With BEEF-vdW, we obtain for Mg3La2YAg3 in Amm2 a mean density of states in a window of roughly ±0.4 eV centred on E_F of 0.991 states/eV per atom.